formula & case & theory & remark & quadrupole coupling C_Q of ⁷¹Ga [MHz] & field-gradient asymmetry η \\
\hline
amorphous InGaZnO4 (cooled at 3 K/ps) & Ga atom (bonded to 5 O; 3.64 Å from the defect) at an O vacancy (charge +2; the missing O was bonded to 2 In, 1 Ga and 1 Zn; nearest metals In at 2.3 Å, Zn at 2.4 Å, In at 2.4 Å, Ga at 2.7 Å and Zn at 3.2 Å) & r2SCAN & such values missed their lab check; a learned potential made the glass; the sign means little, as η is near 1 & -11.1 & 0.97 \\